Calculated properties

According to PBEsol, the band of the symmetric C-H stretch of CH3 bonded to Al (one mode per cell) at the reacting site after the step AlMe3 → AlMe2* + Me* on Ru(0001)-(2×2)-O (hcp hollow, 1/4 ML) (supercell cross-section 1.0 nm²) (remark: not checked against measurements; the product may have lower forms) has an infrared intensity (per cell, field normal to the surface) of 3.5 km/mol. According to r2SCAN+rVV10, the band of the antisymmetric N-H stretch of hydrogen-bonded NH2 bonded to Si (one mode per cell) at the reacting site after the step N-H* + SiMe3(NMe2) → N-SiMe3* + HNMe2 on amorphous Si3N4 with 4.3 NH2 and 4.3 NH per nm² (1.2 nm² cell) (remark: not checked against measurements; one small patch, and a learned potential made the glass; the product may have lower forms) has an infrared intensity (per cell, field normal to the surface) of 1.3 km/mol. At the r2SCAN+rVV10 level, the band of the rock of CH3 bonded to Si (the highest in wavenumber of 3 such; 3 modes per cell) at the reacting site after the step SiMe3Cl → SiMe3* + Cl* on clean monoclinic HfO2(-111) surface (supercell cross-section 1.3 nm²) (remark: not checked against measurements; the product may have lower forms) shows an infrared intensity (per cell, field normal to the surface) of 11 km/mol. According to rev-vdW-DF2, the band of the up-and-down vibration of H bonded to three Ir (one mode per cell) at the reacting site before the step F* + H* → HF (earlier: HF dissociates at a bond to H) on clean (111) surface of iridium (supercell cross-section 1.0 nm²) (remark: not checked against measurements) has an infrared intensity (per cell, field normal to the surface) of 0.3 km/mol. At the rev-vdW-DF2 level, the band of the bend of SiH bonded to four Mo (the higher in wavenumber of 2 such; one mode per cell) at the reacting site after the step SiH2Cl* → SiH2* + Cl* (earlier: SiH2Cl2 dissociates at its bond to Cl) on clean (110) surface of molybdenum (supercell cross-section 1.1 nm²) (remark: not checked against measurements; the product may have lower forms) shows an infrared intensity (per cell, field normal to the surface) of 3.2 km/mol. According to r2SCAN+rVV10, the band of the Si-O stretch of O bonded to Si and Sn (mixed with the Sn-O stretch of O bonded to Si and Sn; one mode per cell) at the reacting site after the step O-SiMe3* + Sn(NMe2)4 → O-Sn(NMe2)3* + SiMe3(NMe2) (earlier: SiMe3(NMe2) binds at O-H and loses NMe2 as HNMe2) on α-cristobalite SiO2(101) with 4.9 single silanols per nm² (1.6 nm² cell) (remark: not checked against measurements; the product may have lower forms) has an infrared intensity (per cell, field normal to the surface) of 230 km/mol. At the r2SCAN+rVV10 level, the band of the Hf-N stretch of NH bonded to Hf and Si (one mode per cell) at the reacting site after the step N-H* + Hf(NEtMe)4 → N-Hf(NEtMe)3* + HNEtMe on NH2/H-terminated Si(100)-(2×1) (one of each per dimer, all NH2 on the same side of the dimer row) (supercell cross-section 1.2 nm²) (remark: not checked against measurements; the product may have lower forms) shows an infrared intensity (per cell, field normal to the surface) of 3.2 km/mol. At the PBEsol level, the band of the symmetric Ge-F stretch of F bonded to two Ge (6 modes per cell) on fluorinated rutile GeO2(110), with 5.6 terminal F and 5.6 bridging F per nm² (supercell cross-section 1.1 nm²) (remark: not checked against measurements; rough, from few k-points) shows an infrared intensity (per cell, summed over both in-plane directions) of 0.0 km/mol. According to rev-vdW-DF2, the band of the W-F stretch of F bonded to W (the highest in wavenumber of 3 such; one mode per cell) at the reacting site before the step O-WF5* + H2O → O-WF4(OH)* + HF (earlier: WF6 binds at O-H and loses F as HF) on amorphous InGaZnO4 slab bearing 6.9 OH per square nanometer of surface (supercell cross-section 1.2 nm²) (remark: not checked against measurements; one small patch, and a learned potential made the glass) has an infrared intensity (per cell, field normal to the surface) of 17 km/mol. According to r2SCAN+rVV10, the band of the skeletal bend at N bonded to two C and two Cu (mixed with the rock of CH3 bonded to N; symmetric Cu-N stretch of N bonded to two C and two Cu; one mode per cell) at the reacting site after the step SiMe3(NMe2) → SiMe3* + NMe2* on bare Cu(100) (1.0 nm² cell) (remark: not checked against measurements; the product may have lower forms) has an infrared intensity (per cell, field normal to the surface) of 0.3 km/mol. At the PBEsol level, the band of the Si-H stretch of SiH bonded to three Ge (one mode per cell) at the reacting site before the step H* + H* → H2(g) (at neighbouring atoms of two dimers in one row (Si-H and Si-H)) on otherwise clean Si0.25Ge0.75(001)-2×1 (supercell cross-section 2.5 nm²) (remark: not checked against measurements; rough, from few k-points) shows an infrared intensity (per cell, summed over both in-plane directions) of 28 km/mol. According to r2SCAN+rVV10, the band of the Si-O stretch of O bonded to three Al and Si (mixed with the symmetric Al-O stretch of O bonded to three Al and Si; one mode per cell) at the reacting site after the step SiMe3(NMe2) → SiMe3* + NMe2* on clean α-Al2O3(0001) surface (supercell cross-section 1.4 nm²) (remark: not checked against measurements; other bonds also changed, which the equation doesn't show; the product may have lower forms; less sure, as it couples to atoms that were held) has an infrared intensity (per cell, field normal to the surface) of 150 km/mol. At the rev-vdW-DF2 level, the band of the Si-Si stretch of SiH2 bonded to two Si (mixed with the motion of the slab's own bonds; Si-Si stretch of SiH2 bonded to Si; one mode per cell) at the reacting site after the step Si2H6(g) → Si2H5* + H* (at the two atoms of one dimer (bare Si and bare Si)) on bare Si0.75Ge0.25(001)-2×1 (supercell cross-section 2.4 nm²) (remark: not checked against measurements; the product may have lower forms) shows an infrared intensity (per cell, field normal to the surface) of 0.0 km/mol. According to r2SCAN+rVV10, the band of the symmetric Ru-O stretch of O bonded to Pt and Ru (one mode per cell) at the reacting site after the step RuO4 → RuO3* + O* on bare Pt(111) (1.1 nm² cell) (remark: not checked against measurements; the product may have lower forms) has an infrared intensity (per cell, field normal to the surface) of 3.7 km/mol. According to r2SCAN+rVV10, the band of the antisymmetric C-H stretch of CH3 bonded to two Rh (one mode per cell) at the reacting site after the step AlMe3 → AlMe2* + Me* on clean (111) surface of rhodium (supercell cross-section 1.0 nm²) (remark: not checked against measurements; the product may have lower forms) has an infrared intensity (per cell, field normal to the surface) of 0.1 km/mol. According to PBEsol, the band of the skeletal bend at Ge bonded to three Ge and N (mixed with the motion of the slab's own bonds; skeletal bend at N bonded to two C and Ge; one mode per cell) at the reacting site after the step Hf(NMe2)4 → Hf(NMe2)3* + NMe2* on bare p(2x2) Ge(100) slab with buckled Ge–Ge dimers (supercell cross-section 1.3 nm²) (remark: not checked against measurements; another conformer than in r2SCAN+rVV10; the product may have lower forms) has an infrared intensity (per cell, field normal to the surface) of 0.2 km/mol. At the PBEsol level, the band of the Mo-Cl stretch of Cl bonded to Mo (one mode per cell) at the reacting site after the step MoO2Cl2 → MoO2Cl* + Cl* on bare monoclinic ZrO2(-111) (1.3 nm² cell) (remark: not checked against measurements; the product may have lower forms) shows an infrared intensity (per cell, field normal to the surface) of 36 km/mol. At the PBEsol level, the band of the skeletal bend at N bonded to two C and two W (mixed with the skeletal bend at W bonded to N and 10 W; the 3rd highest in wavenumber of 3 such; one mode per cell) at the reacting site after the step SiMe3(NMe2) → SiMe3* + NMe2* on clean (110) surface of tungsten (supercell cross-section 1.1 nm²) (remark: not checked against measurements; the product may have lower forms) shows an infrared intensity (per cell, field normal to the surface) of 0.0 km/mol. According to r2SCAN+rVV10, the band of the C-C stretch of CH3 bonded to C (mixed with the N-C stretch of CH2 bonded to C and N; rock of CH3 bonded to C; the lower in wavenumber of 2 such; 3 modes per cell) at the reacting site after the step N-H* + Hf(NEtMe)4 → N-Hf(NEtMe)3* + HNEtMe on NH2/H-terminated AlN(10-10) (one NH2 on each surface Al, one H on each surface N) (supercell cross-section 0.9 nm²) (remark: not checked against measurements; noisy force constants; the product may have lower forms) has an infrared intensity (per cell, field normal to the surface) of 2.5 km/mol.